Computed values

1. HoIr3B (space group Pm-3m): PBEsol (remark: 4f moments left out) net moment 0.0 μB/atom
2. ZrSi2S6 (space group P2/m): r2SCAN+D4 net moment 0.0 μB/atom
3. hexagonal FeGa2NO6Sc2 (space group P63mc): r2SCAN+U net moment 0.0 μB/atom
4. orthorhombic AsBaNSn2 (space group C2221): r2SCAN net moment 0.0 μB/atom
5. trigonal CCaTi (space group P-3): r2SCAN (remark: the magnetic order is undecided) net moment 0.0 μB/atom
6. monoclinic Ag3Cl6Ru (space group P21/c): r2SCAN+rVV10 net moment 0.0 μB/atom
7. triclinic GeS7V2 (space group P1): r2SCAN+rVV10 (remark: the magnetic order is undecided) net moment 0.1 μB/atom
8. KAuO2 (space group Cmcm): r2SCAN net moment 0.0 μB/atom
9. Zn2ZrS4 (space group P3m1): r2SCAN+rVV10 net moment 0.0 μB/atom
10. orthorhombic nickel stannate (NiSnO3) (space group Pmn21): r2SCAN+U+rVV10 net moment 0.0 μB/atom
11. KFeSe2 (space group C2/c): r2SCAN net moment 0.0 μB/atom
12. orthorhombic NiW3 (space group Cmmm): r2SCAN net moment 0.0 μB/atom
13. NaFe3Ni4Sb4 (space group P-43m): r2SCAN net moment 1.0 μB/atom
14. monoclinic BeCd2Te3 (space group Cc): r2SCAN+rVV10 net moment 0.0 μB/atom
15. monoclinic O5RuTa (space group C2): r2SCAN+rVV10 net moment 0.0 μB/atom
16. monoclinic AuPd4V2 (space group C2/m): r2SCAN net moment 0.0 μB/atom
17. orthorhombic O3TiV (space group Pnma): r2SCAN+U net moment 0.6 μB/atom
18. triclinic K2Nb4O11 (space group P-1): r2SCAN net moment 0.0 μB/atom
19. Mo3CrC3 (space group Pca21): r2SCAN net moment 0.0 μB/atom
20. Li4SnTe4 (space group Aea2): HSE06 net moment 0.0 μB/atom
21. monoclinic AlGeMgN3 (space group P21): r2SCAN net moment 0.0 μB/atom
22. orthorhombic N3TiV2 (space group Immm): r2SCAN net moment 0.0 μB/atom
23. monoclinic Ba5C2F2 (space group C2/m): r2SCAN (remark: the magnetic order is undecided) net moment 0.1 μB/atom
24. orthorhombic Cs2KO6Os (space group Fmm2): r2SCAN (remark: the magnetic order is undecided) net moment 0.1 μB/atom